Cu3NbSe2S2 (Cmm2); HSE06+D3; net magnetization: 0.00 μB/atom
ilmenite-type MnCoO₃; DFT-r2SCAN; modulus of elasticity in shear: 88 GPa; Young's modulus: 231 GPa
ZnIn2TeS3 (Pm), (001) surface; r²SCAN+rVV10; specific surface energy: 0.13 J m⁻²
CoVTa (No. 38); DFT-r2SCAN; B0: 209 GPa